Compound & Space group & System & Theory & n(1550 nm, HSE06) & Birefringence Δn (λ = 1550 nm, HSE06 bands) \\
\hline
orthorhombic BiCu2SbS4 & Pmn2_1, orthorhombic & wavelength: 1550 & HSE06 & 3.25 & 0.089 \\